formula & symmetry & method & energy of formation [eV per atom] \\
\hline
Ir3InAl2 & P4/mmm & PBEsol & -0.64 \\
CuNiSr$_2$ & R3m & r2SCAN+rVV10 & -0.02 \\